Calculated properties

Ag₅Pt in P-62m | PBEsol | C33: 233.5 GPa | C44: 34.30 GPa | ħω_p (directional average): 6.910 eV | intraband plasma frequency ω_p (E ∥ ab): 7.019 eV | c-axis Drude plasma frequency: 6.685 eV | orientation-averaged ρλ product: 10.31 10⁻¹⁶ Ω m²
BiPtLaO₆ in P312 | LDA | C33: 146.0 GPa | C44: 62.35 GPa | Poisson's ratio ν_H in the Hill approximation: 0.343 | longitudinal wave velocity of the polycrystalline aggregate: 4.986 km s⁻¹ | v_t (polycrystal): 2.439 km s⁻¹ | Debye temperature Θ_D from the average sound velocity: 337.6 K
Sc2ZnSi2 in P4/mbm | PBEsol | C33: 190.0 GPa | C44: 103.5 GPa | Poisson's ratio ν_H in the Hill approximation: 0.203 | longitudinal wave velocity of the polycrystalline aggregate: 7.038 km s⁻¹ | v_t (polycrystal): 4.294 km s⁻¹ | Debye temperature Θ_D from the average sound velocity: 551.9 K
Ta4Re in R-3m | PBEsol | C33: 352.3 GPa | C44: 87.20 GPa | Poisson's ratio ν_H in the Hill approximation: 0.353 | longitudinal wave velocity of the polycrystalline aggregate: 4.394 km s⁻¹ | v_t (polycrystal): 2.094 km s⁻¹ | Debye temperature Θ_D from the average sound velocity: 273.5 K
Nb₂LuK₃O₈ in P-3m1 | PBEsol | C33: 94.81 GPa | C44: 12.32 GPa | Poisson's ratio ν_H in the Hill approximation: 0.269 | longitudinal wave velocity of the polycrystalline aggregate: 4.253 km s⁻¹ | v_t (polycrystal): 2.390 km s⁻¹ | Debye temperature Θ_D from the average sound velocity: 307.9 K
Ca2LuS3 in P-3m1 | PBEsol | C33: 128.2 GPa | C44: 65.50 GPa | Poisson's ratio ν_H in the Hill approximation: 0.224 | longitudinal wave velocity of the polycrystalline aggregate: 5.553 km s⁻¹ | v_t (polycrystal): 3.311 km s⁻¹ | Debye temperature Θ_D from the average sound velocity: 396.7 K
BaMg2As2 in I4/mmm | r2SCAN | C33: 74.79 GPa | C44: 12.07 GPa | Poisson's ratio ν_H in the Hill approximation: 0.279 | longitudinal wave velocity of the polycrystalline aggregate: 4.186 km s⁻¹ | v_t (polycrystal): 2.316 km s⁻¹ | Debye temperature Θ_D from the average sound velocity: 259.9 K
TiCuIn in P63/mmc | r2SCAN | C33: 180.4 GPa | C44: 57.75 GPa | ħω_p (directional average): 4.231 eV | intraband plasma frequency ω_p (E ∥ ab): 2.823 eV | c-axis Drude plasma frequency: 6.144 eV | orientation-averaged ρλ product: 10.06 10⁻¹⁶ Ω m²
Au₃PdTi₂ in P4mm | PBEsol | C33: 316.4 GPa | C44: 77.47 GPa | Poisson's ratio ν_H in the Hill approximation: 0.368
Na2Li2SSe in P4mm | PBEsol | C33: 61.25 GPa | C44: 22.66 GPa | Poisson's ratio ν_H in the Hill approximation: 0.229 | longitudinal wave velocity of the polycrystalline aggregate: 5.024 km s⁻¹ | v_t (polycrystal): 2.979 km s⁻¹ | Debye temperature Θ_D from the average sound velocity: 372.1 K
SrYRu2Si2 in P4mm | PBEsol | C33: 45.18 GPa | C44: 33.90 GPa | ħω_p (directional average): 2.760 eV | intraband plasma frequency ω_p (E ∥ ab): 2.559 eV | c-axis Drude plasma frequency: 3.124 eV | orientation-averaged ρλ product: 20.02 10⁻¹⁶ Ω m²
SnCdPb₃S₅ in R3m | PBEsol | C33: 91.80 GPa | C44: 37.32 GPa | Poisson's ratio ν_H in the Hill approximation: 0.312 | longitudinal wave velocity of the polycrystalline aggregate: 3.803 km s⁻¹ | v_t (polycrystal): 1.988 km s⁻¹ | Debye temperature Θ_D from the average sound velocity: 229.4 K
Pd₂ZrSr in P4/mmm | PBEsol | C33: 134.3 GPa | C44: 24.42 GPa | Poisson's ratio ν_H in the Hill approximation: 0.321 | longitudinal wave velocity of the polycrystalline aggregate: 4.046 km s⁻¹ | v_t (polycrystal): 2.079 km s⁻¹ | Debye temperature Θ_D from the average sound velocity: 249.5 K
Al₃Pt₂ in P-3m1 | r2SCAN | C33: 320.1 GPa | C44: 90.69 GPa | Poisson's ratio ν_H in the Hill approximation: 0.283 | longitudinal wave velocity of the polycrystalline aggregate: 5.396 km s⁻¹ | v_t (polycrystal): 2.968 km s⁻¹ | Debye temperature Θ_D from the average sound velocity: 391.6 K
Al₂FeSi in P6₃/mmc | PBEsol | C33: 289.7 GPa | C44: 82.13 GPa | Poisson's ratio ν_H in the Hill approximation: 0.308 | longitudinal wave velocity of the polycrystalline aggregate: 7.538 km s⁻¹ | v_t (polycrystal): 3.970 km s⁻¹ | Debye temperature Θ_D from the average sound velocity: 560.4 K
Al₆PdCa in P4/mmm | PBEsol | C33: 124.0 GPa | C44: 42.72 GPa | Poisson's ratio ν_H in the Hill approximation: 0.295 | longitudinal wave velocity of the polycrystalline aggregate: 6.230 km s⁻¹ | v_t (polycrystal): 3.357 km s⁻¹ | Debye temperature Θ_D from the average sound velocity: 417.5 K